DFT results

DFT-r2SCAN predicts that Ag4InP10 (R3m) has a field gradient Vzz (In) of -6.40 ×10²¹ V/m², a field gradient's asymmetry (In) of 0.00, a quadrupole coupling size (In) of 119 MHz and a highest NQR line (In) of 19.9 MHz.
DFT-r2SCAN predicts that Ti4VN (Cmc2_1) has a field gradient Vzz (V) of 1.14 ×10²¹ V/m², a field gradient's asymmetry (V) of 0.23, a quadrupole coupling size (V) of 1.43 MHz, a highest NQR line (V) of 0.305 MHz, a field gradient Vzz (N) of 1.19 ×10²¹ V/m² and a field gradient's asymmetry (N) of 0.15.
DFT-r2SCAN gives CaAu6Zn6 (Immm) a field gradient Vzz (Ca) of -0.38 ×10²¹ V/m², a field gradient's asymmetry (Ca) of 0.08, a quadrupole coupling size (Ca) of 0.375 MHz and a highest NQR line (Ca) of 0.080 MHz.
DFT-r2SCAN gives La2YAgS5 (Cmc2_1) a field gradient Vzz (Ag) of 14.9 ×10²¹ V/m², a field gradient's asymmetry (Ag) of 0.22, a field gradient Vzz (Y) of -4.35 ×10²¹ V/m² and a field gradient's asymmetry (Y) of 0.63.
DFT-r2SCAN predicts that Ca2RhPt3As4 (P-4m2) has a field gradient Vzz (Ca) of 0.41 ×10²¹ V/m², a field gradient's asymmetry (Ca) of 0.06, a quadrupole coupling size (Ca) of 0.401 MHz, a highest NQR line (Ca) of 0.086 MHz, a field gradient Vzz (Rh) of -0.57 ×10²¹ V/m² and a field gradient's asymmetry (Rh) of 0.00.
r2SCAN+rVV10 predicts that BiSb (Imm2) has a field gradient Vzz (Bi) of 9.80 ×10²¹ V/m², a field gradient's asymmetry (Bi) of 0.61, a quadrupole coupling size (Bi) of 100 MHz, a highest NQR line (Bi) of 16.2 MHz, a field gradient Vzz (Sb) of 5.02 ×10²¹ V/m² and a field gradient's asymmetry (Sb) of 0.30.
r2SCAN+U predicts that Na2FeSn(PO4)3 (C2) has a field gradient Vzz (Fe) of 2.09 ×10²¹ V/m², a field gradient's asymmetry (Fe) of 0.20, a field gradient Vzz (Sn) of 1.04 ×10²¹ V/m² and a field gradient's asymmetry (Sn) of 0.79.
DFT-r2SCAN predicts that SrPd2CuGa4 (R-3m) has a field gradient Vzz (Sr) of 0.85 ×10²¹ V/m², a field gradient's asymmetry (Sr) of 0.00, a quadrupole coupling size (Sr) of 6.26 MHz, a highest NQR line (Sr) of 1.04 MHz, a field gradient Vzz (Pd) of 1.61 ×10²¹ V/m² and a field gradient's asymmetry (Pd) of 0.00.